DFT results

| formula | space group | method | remark | net moment [μB per atom] |
|---|---|---|---|---|
| Sr$_6$PtTi$_5$O$_{18}$ | C2/m, #12 | r2SCAN | - | 0.0 |
| BiVO$_5$ | C2/c, #15 | r2SCAN | - | 0.0 |
| Mg$_3$NiO$_4$ | Cmmm, #65 | r2SCAN+U | - | 0.0 |
| NaCa$_3$Hf$_4$N$_8$ | R$\bar{3}$m, #166 | r2SCAN | the magnetic order is undecided | 0.0 |
| LiTaB$_3$ | P6/mmm, #191 | r2SCAN | - | 0.0 |
| Li$_2$PrBO$_4$ | I$\bar{4}$2m, #121 | r2SCAN | 4f moments left out | 0.0 |
| LiZrPtIn | F$\bar{4}$3m, #216 | r2SCAN | - | 0.0 |
| RhAuAl$_3$ | P3m1, #156 | r2SCAN | - | 0.0 |
| Ta$_3$Ru$_4$Cd$_2$ | I4/mmm, #139 | r2SCAN | the magnetic order is undecided | 0.0 |
| Zr$_2$Fe$_3$Al | P6$_3$/mmc, #194 | r2SCAN | - | 0.0 |
| Zr$_2$CO | C2/c, #15 | r2SCAN | - | 0.0 |
| ZrSnO$_3$ | P2$_1$/c, #14 | r2SCAN | - | 0.0 |
| Ag$_2$GaTe$_3$ | Imm2, #44 | r2SCAN | - | 0.0 |
| ordered Mg$_{0.5}$Zn$_{2.5}$Ni$_2$Ge | Imma, #74 | r2SCAN+rVV10 | - | 0.0 |
| TlRe$_2$O$_8$ | P$\bar{1}$, #2 | r2SCAN+rVV10 | - | 0.0 |
| ordered Mg$_{0.25}$Cd$_{0.25}$Zn$_{0.5}$Te | I$\bar{4}$2m, #121 | r2SCAN | - | 0.0 |
| Mg$_8$Co$_3$Mn$_3$O$_{16}$ | C2/m, #12 | r2SCAN+U | - | 0.3 |
| K$_4$Mn$_{15}$Se$_{21}$ | C2/m, #12 | r2SCAN | the magnetic order is undecided | 1.7 |
| ordered In$_{0.2}$Al$_{0.8}$N | I$\bar{4}$, #82 | r2SCAN | - | 0.0 |
| LiGaAl$_2$O$_2$N$_2$ | P2$_1$, #4 | HSE06 | - | 0.0 |
| LaV3O9 | C2221 | r2SCAN | - | 0.0 |
| BaLaCuTiO$_6$ | P4/mmm, #123 | r2SCAN+U | - | 0.0 |
| Ag$_{16}$InB$_{15}$O$_{32}$ | P1, #1 | r2SCANh | - | 0.0 |
| Nd(NH$_2$SO$_3$)$_3$·2H$_2$O | P$\bar{1}$, #2 | r2SCAN+D4 | 4f moments left out | 0.0 |
| La$_5$Ni$_2$PtGa$_2$Si$_3$BrF | P3m1, #156 | r2SCAN+rVV10 | the magnetic order is undecided | 0.0 |
| Hf$_5$Ge$_4$ | Pnma, #62 | r2SCAN | - | 0.0 |
| Mg$_5$V$_4$O$_9$ | P$\bar{3}$1m, #162 | r2SCAN | - | 0.0 |
| LiCu$_2$TaO$_4$ | C2/c, #15 | HSE06 | - | 0.0 |
| zinc hexafluorosilicate | R$\bar{3}$, #148 | r2SCAN+rVV10 | - | 0.0 |
| Mg9NiAu6 | Pm-3m | r2SCAN | - | 0.0 |
| Tl2Ag7Zn16Al7Te32 | Cmm2 | HSEsol | - | 0.0 |
| molybdenum diphosphide | Pnma, #62 | r2SCAN | - | 0.0 |